Computed values

clean (101) surface of anatase TiO2, reaction Ti* + 2 Zn(CH3)2(g) → [2 Zn in Ti's place]* + Ti(CH3)4(g) at a top Ti atom (originally bonded to 5 O), 1.55 nm² supercell / r2SCAN+rVV10 (remark: not checked against measurements) / reaction energy of the conversion: 3.24 eV
cubic GaAs (F-43m), substitutional Au on the Ga site at the As-core 30° Shockley partial, Burgers vector 1/6⟨112⟩, line along ⟨110⟩, glide plane (111), core structure: glide set, with its core atoms paired along the line, one defect per 16.0 Å of line / HSE06 on r2SCAN geometries (remark: not checked against measurements) / most stable charge state (at the core, Fermi level at mid-gap): -1 e / most stable charge state (in the bulk, Fermi level at mid-gap): -1 e / transition level above the bulk valence band (+1/0, in the bulk): 0.02 eV / transition level above the bulk valence band (0/-1, in the bulk): 0.36 eV / transition level above the bulk valence band (-1/-2, in the bulk): 0.70 eV
cubic Cu (Fm-3m), pair of substitutional cobalt (replacing copper) and interstitial oxygen atoms, separated by 3.14 Å, 3 host atoms adjacent to both, 6 Cu around O, 108-site supercell / DFT (r2SCAN) / shortest O-Cu distance: 1.96 Å
amorphous Ga-Zn-O with Ga:Zn = 1:1, Ga atom (bonded to 4 O at 1.81 to 1.90 Å) (the higher in coupling of 2 such), quenched sample no. 4, free of defects / DFT (r2SCAN) (remark: such values missed their lab check; a learned potential made the glass) / quadrupole coupling C_Q of ⁷¹Ga: 19.1 MHz / field-gradient asymmetry η: 0.77
SiH3-SiH3/OH⁻ etch reaction (silicon cluster model, Si-Si bond breaking, aqueous), 4 additional explicit water molecules, 1 M etchant, associative mechanism / ωB97M-V/C-PCM//B3LYP-D4 (remark: this method missed its lab check) / Gibbs energy barrier at 25 °C (largest rise from the reactants or any minimum reached first): 40.6 kJ/mol / log10 of the Eyring rate per bond in s⁻¹ (25 °C, 1 mol/L of etchant): 5.7
hydroxylated monoclinic HfO2(-111) with 2.3 terminal and 2.3 bridging OH/nm², reaction O-H* + O-Hf(NMe2)3* → (O)2Hf(NMe2)2* + HNMe2 (later ligand exchange; following O-H* + Hf(NMe2)4 → O-Hf(NMe2)3* + HNMe2; the grafted Hf is bonded to two O of the surface), 1.31 nm² supercell / RPBE//r2SCAN+rVV10 (remark: r2SCAN+rVV10 missed its lab check on barriers; the path ends above the lowest product, and the step's own rise may be far lower) / overall barrier (largest rise from any state to a later one, desorption included): 1.11 eV
CH3OH* dissociation into CH3* and OH* on Rh(211) with 2.8 preadsorbed CH2CHCH2 per nm², supercell area of 1.07 nm² / RPBE//rev-vdW-DF2 (remark: the reactant is unbound in this method, so this means little) / activation barrier from the adsorbed reactant: 1.94 eV
adsorbate-free Co(0001), surface Co atom (bonded to 9 Co, and to C and Al of the adsorbate; 0.1 Å above the adsorbate-free surface's top heavy atom) beside intact adsorbed AlEt3, adsorbed at a surface density of 1.19 × 10¹⁴ per cm² / r2SCAN+rVV10 (remark: partly dissociated, with a bond stretched by over 18%; at best metastable, as a reacted form is lower) / shortest bond length Co-Co: 2.42 Å / longest bond length Co-Co: 2.54 Å / bond length Co-C (to the adsorbate): 2.12 Å / bond length Co-Al (to the adsorbate): 2.45 Å
TiN(111) with a full NH adlayer extending the nitrogen sublattice, surface N atom (bonded to 3 Ti, and to Ti of the adsorbate; 0.1 Å above the adsorbate-free surface's top heavy atom) beside the adsorbed product of the step N-H* + Ti(OiPr)4 → N-Ti(OiPr)3* + iPrOH, adsorbed at a surface density of 1.08 × 10¹⁴ per cm² / r2SCAN on r2SCAN+rVV10 geometries (remark: an idealized termination; the product may have lower forms; the hole is probably overscreened in this small cell) / Bader charge of N (with the core hole, counting its charge): -1.34 e
Zn2SnO4 (P4122) with 12.5% Ce substitution for Zn (3.1×10²¹ cm⁻³), r2SCAN cell dimensions of the dopant-free crystal, periodic neutral dopants on 4-coordinate sites with O ligands, spin-orbit effects excluded / TASK on r2SCAN geometries (remark: the same calculation in HSE06 missed its lab check) / calculated change in the band gap on doping (between the host-like band edges): 0.096 eV
amorphous In-Ga-Zn-O (In:Ga:Zn = 1:2:1), O atom (bonded to 2 In and 1 Ga; 2.56 Å from the defect) at an O vacancy holding one H (charge -1; as H on metal; the missing O was bonded to 2 In and 1 Ga; nearest metals Zn at 1.6 Å, Ga at 1.7 Å, In at 2.3 Å, In at 2.5 Å and In at 3.7 Å) / DFT (r2SCAN) (remark: not checked against measurements; a learned potential made the glass; metals trap two of the electrons, and in HSE06 such forms are almost never as stable as charge +1; without the cell's charged background, about 0.2 eV higher per unit of positive charge; with the core hole its sign may differ) / initial-state O 1s binding-energy shift (relative to its element's mean in the defect-free film): -0.12 eV / initial-state O 1s binding-energy shift (relative to the same atom without the defect): 0.18 eV
bixbyite Y2O3, N_{O}–V_{O} complex, charge 0, spin 1/2, about C1 symmetry, nucleus: O with 4 Y at 2.18 to 2.35 Å, 6.21 Å from the atom with the most spin / hybrid DFT (HSE06) / principal ¹⁷O hyperfine value (smallest in size): -7.85 MHz / principal ¹⁷O hyperfine value (middle in size): -7.87 MHz / principal ¹⁷O hyperfine value (largest in size): -12.1 MHz / core-polarization part of the isotropic ¹⁷O hyperfine coupling: 0.95 MHz
2H-WSe2:Re (P63/mmc, 12.5% W-site substitution, [Re] = 2.0×10²¹ cm⁻³), layered bulk, q = 0 dopants in a periodic supercell, cell fixed at the host r2SCAN+rVV10 lattice, dopant site mm2, spin-orbit coupling not included / r2SCAN on r2SCAN+rVV10 geometries (remark: not checked against measurements; another form is close in energy, and other methods may prefer it; its carriers are neither clearly free nor bound) / mean energy of the Re d level in the conduction band (above the valence band edge): 1.89 eV / bottom of the Re d level in the conduction band (above the valence band edge): 1.47 eV / top of the Re d level in the conduction band (above the valence band edge): 2.54 eV / filling of the Re d level in the conduction band: 0.0 % / share on Re of the Re d level in the conduction band: 32 %
tetragonal NbAl3 (I4/mmm), W dissolved, Δμ_i ≤ 0 and vacancy E_f ≥ 0 as the only bounds on the rich limits, no limits from other compounds / DFT (r2SCAN) (remark: this method missed its lab check; this route is in doubt) / equilibrium activation energy of diffusion by Al vacancies, from its most stable site (Nb-rich): 3.12 eV / equilibrium activation energy of diffusion by Al vacancies, from its most stable site (Al-rich): 6.33 eV
product complex for the gas-phase protonolysis reaction Pt(OH)F5 + H2O → Pt(OH)2F4 + HF, total spin 1 / ωB97M-V//ωB97X-D3(BJ) (remark: not checked against measurements; strong spin-orbit coupling is left out) / enthalpy at 298 K relative to the separated reactants: -97.6 kJ/mol
clean adatom/rest-atom reconstructed Si(111)-(2×2) after uptake of 5.9 HCl/nm², removal of one surface atom as SiCl2(g), 1.53 nm² supercell / r2SCAN+rVV10 (remark: not checked against measurements; a rebuilt layer, which a real surface needn't reach; an upper bound) / removal energy (at the easiest site found, with any ligands taken from the surface): 2.06 eV
vdW heterobilayer (top layer MgCl2, bottom layer GaS, parallel alignment, AbbA BcA stacking), bottom-up stacking notation, uppercase anions, strained into a commensurate 1×1 cell / optB86b-vdW (remark: not checked against measurements) / valence band maximum relative to the vacuum above: -6.266 eV / conduction band minimum relative to the vacuum above: -3.795 eV
regular Hf-O bond near the interface of HfO2-covered Si(001), 1.7 Å into the amorphous HfO2 from interface 1, the upper (001) face of Si against HfO2, total charge 0, reaction: Hf-O + NH3 → Hf-NH2 + H-O / RPBE (remark: one path at one site in one model; the bonds that change differ from those named; not checked against measurements) / forward barrier: 1.61 eV / reverse barrier: 0.48 eV / reaction energy (final less initial state): 1.13 eV
amorphous Ga-Zn-O with Ga:Zn = 5:1, O atom (bonded to 2 Ga and 1 Zn; 2.98 Å from the defect) at interstitial H (charge -1; as a hydroxyl; nearest metals Ga at 2.4 Å, Ga at 2.5 Å, Ga at 2.6 Å, Ga at 3.1 Å and Ga at 3.2 Å) / LAK on r2SCAN geometries (remark: such values missed their lab check; a learned potential made the glass; metals trap two of the electrons; includes a lasting rearrangement of the glass) / quadrupole coupling C_Q of ¹⁷O: 4.52 MHz
adsorbate-free Mo(110), band of the skeletal bend at CH bonded to two C and three Mo (the highest in wavenumber of 5 such; one mode per cell) at the reacting site after the step Pt(MeCp)Me3 → Pt(MeCp)Me2* + Me*, 1.1 nm² surface cell / r2SCAN+rVV10 (remark: other bonds also changed, which the equation doesn't show; the product may have lower forms) / share of the named motion in the band: 23 %
low-density amorphous InGaZnO4 (5.53 g/cm³), Ga atom (neighbours O at 1.82, 1.83 and 1.87 Å; H at 1.64 Å; nearest metal Ga at 3.11 Å; 1.64 Å from the defect) at an O vacancy holding two H (charge 0; as two H on metals; the missing O was bonded to 3 In and 1 Ga; nearest metals Ga at 1.9 Å, In at 2.3 Å, In at 2.4 Å, In at 2.8 Å and Zn at 3.3 Å) / HSE06 on r2SCAN geometries (remark: such values missed their lab check; a learned potential made the glass; includes a lasting rearrangement of the glass) / quadrupole coupling C_Q of ⁷¹Ga: -14.0 MHz / field-gradient asymmetry η: 0.16
amorphous In-Ga-Zn-O (In:Ga:Zn = 3:2:1), O atom (bonded to 1 Ga and 3 Zn; 3.53 Å from the defect) at interstitial H (charge +1; as a hydroxyl; nearest metals Zn at 2.3 Å, In at 2.4 Å, In at 2.6 Å, In at 2.7 Å and In at 3.5 Å) / LAK on r2SCAN geometries (remark: such values missed their lab check; a learned potential made the glass) / quadrupole coupling C_Q of ¹⁷O: 3.97 MHz
Re (P63/mmc), (10-10) surface, 16.7 Å slab, relaxed in the 1×1 cell, cut between atomic planes 1.59 Å apart / DFT (r2SCAN) (remark: in r2SCAN the structure is unstable, or nearly so, even before it's strained) / work function: 4.70 eV [measured: Re (hcp, P63/mmc): work function 4.72 eV]
interstitial O at the interface between SiO2 and Si0.5Ge0.5(001) strained to the Si lattice, 0.1 Å into the Si0.5Ge0.5 from interface 1, bonded to 2 Si at charge 0, bonded to 2 Si at charge -2, Fermi level at the VBM of Si0.5Ge0.5, against O2 molecules / DFT (r2SCAN) (remark: one site in one model; its rebonding leaves an atom further out short of a bond; not checked against measurements) / formation energy (charge -1): -1.29 eV / formation energy (charge -2): -1.07 eV